DFT results

Lu-Zn compound LuZn2 (space group Imma), r2SCAN-relaxed structure, a < b < c by r2SCAN meta-GGA -> ballistic conductance per area (across the (111) plane) 0.568 ×10¹⁵ S/m²
unsupported (110) nanosheet comprising 6 cationic layers of t-Hf0.5Zr0.5O2 (P42/nmc), hkl relative to a 3.6 Å × 3.6 Å × 5.2 Å cell, alternating Hf and Zr cation planes, each surface covered with 1 HCl per 26 Å² cell by r2SCAN+rVV10 (remark: not checked against measurements; it may have no barrier to the lower form; only metastable) -> spacing between cation layers 1 and 2 (counted from the surface, mean of both faces) 2.445 Å, spacing between cation layers 2 and 3 (counted from the surface, mean of both faces) 2.596 Å, spacing between cation layers 3 and 4 (counted from the surface, mean of both faces) 2.523 Å
zinc blende BN, oxygen–hydrogen complex (O_{N}–H_{i}), charge 0, atom: B with 1 H at 1.11 Å and 3 N at 1.54 Å, 1.1 Å from the defect by HSE06 ΔSCF on r2SCAN geometries (remark: such values missed their lab check, which had only other elements) -> core-level B 1s binding-energy shift (relative to the perfect crystal) -1.59 eV
gaseous Ru(SiH3)Cl3 by PW6B95-D3(BJ)//ωB97X-D3(BJ) (remark: a species has a lower, rearranged form) -> energy of the singlet relative to the triplet 7.3 kJ/mol
lutetium-doped wurtzite AlN (33.3% of cation sites), (0001) film, biaxial strain ε = 0%, one quasi-random cation arrangement in an Al32Lu16N48 cell by r2SCAN+rVV10 -> volume per cation site 24.26 Å³, c/a ratio 1.543, mean internal parameter u 0.3923, mean in-plane stress (positive if tensile) 0.1 GPa
atomic O on the Al-terminated γ-TiAl(110) surface, indices of the four-atom cell, 1.5 O atoms/nm², most stable site by r2SCAN+rVV10 on rescaled rev-vdW-DF2 geometries (remark: the same calculation in rev-vdW-DF2 missed its lab check on pure metals; the slab may have a lower magnetic state) -> adsorption energy (O taken from gaseous H2O minus H2, negative if exothermic) -2.06 eV
HfCp(NMe2)3 adsorbed on bare Cu2O(111), coverage 0.81 per nm², intact by ωB97M-V//r2SCAN+rVV10 (remark: not checked against measurements; partly dissociated, with a bond stretched by over 18%; distant slab atoms move, so it may depend on the cell's size; the surface is metastable, as it has a lower form) -> adsorption energy (negative if bound) -3.65 eV
atomic I adsorbed on Si-terminated C54-TiSi2(111) by detailed balance with unit sticking on optB88-vdW//rev-vdW-DF2 (remark: the same calculation in rev-vdW-DF2 missed its lab check on binding energies) -> log10 of the desorption rate constant in s⁻¹ (200 °C) -11.7, log10 of the desorption rate constant in s⁻¹ (300 °C) -7.3, log10 of the desorption rate constant in s⁻¹ (400 °C) -4.2
clean W(110) surface, (diisopropylamino)silane adsorbed on a full inhibitor layer of (dimethylamino)trimethylsilane (bound by SiMe3(NMe2) → SiC5H14N* + ½ H2; 2.0 per nm²), less one molecule per cell,, 1.48 nm² surface unit cell by transition-state theory on rev-vdW-DF2//r2SCAN+rVV10 (remark: not checked against measurements; with estimated vibrations) -> Arrhenius activation energy of molecular desorption (250 °C) 3.15 eV, log10 of the rate constant of molecular desorption in s⁻¹ (150 °C) -18.8, log10 of the rate constant of molecular desorption in s⁻¹ (250 °C) -11.6, log10 of the rate constant of molecular desorption in s⁻¹ (350 °C) -6.7
a-In–Ga–Zn–O with cation ratio In:Ga:Zn = 1:3:6, Zn atom (neighbours O at 1.93, 1.95 and 2.09 Å; nearest metal Ga at 2.68 Å; 4.52 Å from the defect) at an O vacancy holding one H (charge 0; as H on metal; the missing O was bonded to 1 Ga and 3 Zn; nearest metals Ga at 1.8 Å, Zn at 2.0 Å, Zn at 2.0 Å, Zn at 2.6 Å and In at 3.3 Å) by r2SCAN meta-GGA (remark: a learned potential made the glass; this form is never the stable one in HSE06) -> net s spin on the atom (in its PAW sphere) 0.010 electrons, net p spin on the atom (in its PAW sphere) 0.029 electrons, net d spin on the atom (in its PAW sphere) 0.034 electrons
Ni3Al (space group Pm-3m), F trapped at a vacancy of Al, F next to 1 Al and 2 Ni, one Ni atom moved from its own site to a site of Al by r2SCAN meta-GGA (remark: run without spin, though r2SCAN would give the crystal moments) -> Bader charge of F -0.84 e, Bader volume of F 9.4 Å³
low-density amorphous InGaZnO4 (5.24 g/cm³), O atom (bonded to 2 Ga and 1 Zn at 1.84 to 1.99 Å), pristine, quenched model 2 by r2SCAN with semicore states (remark: such values missed their lab check; a learned potential made the glass) -> quadrupole coupling C_Q of ¹⁷O 5.53 MHz
wurtzite AlN co-doped with Be on 4.17% of cation sites and O on 4.17% of anion sites, single-domain, fully relaxed Al46Be2N46O2 supercell, one special quasi-random structure by DFT (PBEsol) (remark: not checked against measurements) -> piezoelectric constant e33 1.62 C/m², piezoelectric constant e31 -0.56 C/m², piezoelectric constant e15 -0.30 C/m², piezoelectric constant e31,f of a clamped film -1.04 C/m²
vacant O site with 2 of the surrounding O atoms replaced by 2 N near the SiO2/InGaZnO4 interface (both amorphous, model 2), within non-crystalline InGaZnO4, 0.5 Å from interface no. 2 by HISS (remark: one site in one model; a metastable level in HSE06; the glass itself may hold the carrier; the defect moves or rebonds away from this site; includes a wider rearrangement of the stack; an unsure charge correction; the same calculation in HSE06 missed its lab check) -> transition level above valence band of amorphous InGaZnO4 (+4/+3) 2.89 eV, transition level above valence band of amorphous InGaZnO4 (+2/+1) 3.40 eV
amorphous organosilica (SiCOH) with a quarter of its siloxane linkages replaced by Si-CH2-Si (represented by Si32C16O48H32), one He atom, static, min.-energy site, 1 cell, d(center–nearest atom) = 2.57 Å in pristine glass, min. contact d(He···H) = 2.59 Å by r2SCAN+rVV10 (remark: the glass is a bond-switching model) -> Bader charge of He -0.01 e, largest displacement of an atom of the glass 0.05 Å, strain energy of the glass 0.00 eV
t-phase ZrO2 (space group P42/nmc) with 6.25 cation% Al and 6.25 cation% Ta, +2% biaxial strain relative to the polar phase's (001) plane, lowest-energy orientation for this phase, one Zr28Al2Ta2O64 SQS cell by r2SCAN+rVV10 (remark: the tetragonal cell is distorted, and is tetragonal only on average) -> mean Bader charge of Al 2.59 e, mean Bader charge of Zr 2.69 e, mean Bader charge of Ta 3.03 e, mean Bader charge of O -1.35 e
dissociation of adsorbed Ir(CH2CHCH) into Ir* and CH2CHCH* on Ir(211) by rev-vdW-DF2 (remark: this method puts whole depositions too far uphill) -> reaction energy (each species adsorbed separately) 0.03 eV
niobium silicide (NbSi2) (space group P6_222), tungsten-for-niobium substitution (W_{Nb}) by DFT (PBEsol) (remark: not checked against measurements) -> formation energy relative to that of W's most stable site (extreme Nb-rich limit, where a native defect costs no energy) 0.21 eV, formation energy relative to that of W's most stable site (extreme Si-rich limit, where a native defect costs no energy) 0.00 eV, formation energy relative to that of W's most stable site (chemical potentials midway between their two extremes) 0.00 eV
the reaction Ti(N(CH3)2)N* + H* → TiN* + HN(CH3)2* on N/Ti-terminated TiN(100) by r2SCAN+rVV10//rev-vdW-DF2 (remark: this method puts whole depositions too far uphill) -> reaction energy (each species adsorbed separately) 0.96 eV
reaction Co(tmeda)Cl* + AlH(CH3)2Cl* → Co(tmeda)(CH3)Cl* + AlH(CH3)Cl* on Al/Co-terminated CoAl(110), tmeda: tetramethylethylenediamine by harmonic transition-state theory on optB88-vdW//rev-vdW-DF2 (remark: the same calculation in rev-vdW-DF2 missed its lab check on barriers; only an estimate, as no saddle converged) -> log10 of the forward rate constant in s⁻¹ (200 °C, per site at unit coverages) -1.1, log10 of the forward rate constant in s⁻¹ (300 °C, per site at unit coverages) 1.1, log10 of the forward rate constant in s⁻¹ (400 °C, per site at unit coverages) 2.6, log10 of the backward rate constant in s⁻¹ (300 °C, per site at unit coverages) 3.9
gas-phase reaction GeMeCl3 → GeCl3 + Me by CCSD(T)//PBE0-D3(BJ) -> bond dissociation enthalpy at 298 K 336.8 kJ/mol
yttrium-doped wurtzite Al0.67Sc0.33N (8.33% of cation sites), single-domain (0001) epitaxial film, -3% biaxial strain, alloy modeled by one Al28Sc16Y4N48 SQS by r2SCAN+rVV10 -> clamped-ion piezoelectric constant e33 -0.69 C/m², internal-strain part of the piezoelectric constant e33 2.44 C/m², clamped-ion elastic constant C33 385 GPa
a-In–Ga–Zn–O with cation ratio In:Ga:Zn = 2:2:1, O atom (of a hydroxyl; neighbours Zn at 2.04 Å (which has 5 O), In at 2.23 Å (6 O), In at 2.38 Å (7 O); H at 0.970 Å; 0.97 Å from the defect) at interstitial H (charge +1; as a hydroxyl; nearest metals In at 2.5 Å, In at 2.7 Å, In at 2.7 Å, In at 2.7 Å and Zn at 2.7 Å) by HSE06 on r2SCAN geometries (remark: such values missed their lab check; a learned potential made the glass; includes a lasting rearrangement of the glass) -> quadrupole coupling C_Q of ¹⁷O -6.82 MHz, field-gradient asymmetry η 0.24
vacancy of O at the head-to-tail 90° domain wall on (101) in tetragonal PbTiO3, defect coordinates (0, 0.5, 0.5) referred to the nonpolar parent cell, charge q = +2, wall coverage of one defect per 89 Å² by LDA on r2SCAN+rVV10 geometries (remark: not checked against measurements; the periodic cell distorts the wall's potential step; uncorrected for its images' field, which can attract the wall) -> binding energy to the wall (positive if they attract) 0.055 eV, size of its energy difference between the two domains 0.387 eV
otherwise H-terminated Si(001)-(2×1) with rebonded SB steps, reaction AsH2C(CH3)3(g) → AsHC(CH3)3* + H* (dissociative adsorption) at the two atoms of the upper terrace's last dimer (bare Si and bare Si), surface cell area 4.73 nm² by rev-vdW-DF2//r2SCAN+rVV10 (remark: not checked against measurements) -> adsorption energy before reaction (negative if bound) -1.08 eV, reaction energy (from the separated reactants to the product) -2.39 eV
parallel bilayer of CdI2-type PbCl2 on InSe midway between AbbA BcA and AbbA CaB stacking, anion positions in capital letters, lowest plane first, strained to remove the lattice mismatch by rev-vdW-DF2 (remark: not checked against measurements) -> electrostatic potential step (vacuum above minus below) 50.9 mV
Hf-Ga compound HfGa (space group Pbcm), r2SCAN-optimized geometry, lattice parameters a > b > c by LAK -> mean Fermi velocity 3.45 ×10⁵ m/s
α-Al2O3, copper-for-aluminum substitution (Cu_{Al}), RTA at 300 K, 1×10²⁰ cm⁻³ defects in the -2 charge state, Cu displaced from the lattice site on relaxation, without phonon–carrier scattering by r2SCAN + T-matrix and Boltzmann transport (remark: this method missed its lab check on dopants that give free carriers; the defect's scattering is probably a little low; may not be converged in the phonon mesh) -> phonon frequency (below which 50% of the heat is carried) 4.6 THz, phonon mean free path (below which 50% of the heat is carried) 41 nm
α-cristobalite SiO2(101) surface with 4.9 single silanols/nm², etch step (*NH)SiF3 + H2O(g) → *NH2 + SiF3(OH)(g) (H2O breaking the last Si-N back bond), 1.63 nm² supercell by RPBE//r2SCAN+rVV10 (remark: r2SCAN+rVV10 missed its lab check on barriers) -> activation barrier (from the adsorbed state) 1.38 eV, transition-state energy (relative to the separated reactants) 0.89 eV, reverse barrier (from the adsorbed products) 1.79 eV
isolated Pd⁰–Ba⁰ atom pair, lowest-energy state found, with respect to the isolated atoms by scalar-relativistic ωB97M-V (remark: not checked against measurements) -> interaction energy (0.35 Å apart) 9334.4 eV, interaction energy (0.4 Å apart) 6489.8 eV, interaction energy (0.45 Å apart) 4691.4 eV, interaction energy (0.5 Å apart) 3468.3 eV, interaction energy (0.6 Å apart) 1948.1 eV, interaction energy (0.7 Å apart) 1131.1 eV
the aqueous equilibrium [Cu(H2O)4]⁺ + C10H12N2O8⁴⁻ ⇌ [Cu(C10H12N2O8)(H2O)]³⁻ + 3 H2O, ligand, in any protonation state: ethylenediaminetetraacetate by ωB97M-V/SMD//B3LYP-D4 with 12 explicit outer waters (remark: this method missed its lab check; the method's mean absolute error on like measurements is 1.8 log units) -> log10 of the binding constant at 25 °C 17.8, standard Gibbs energy of reaction at 25 °C -101.7 kJ/mol
Ge(001) with an overlayer of HfO2, O atom (bonded to 3 Hf at 2.02 to 2.35 Å; 5.9 Å into the amorphous HfO2 from the interface) in a stack by HSE06 hybrid DFT (remark: one small model of the interface) -> intrinsic-atomic-orbital (IAO) charge of O (ground state) -0.77 e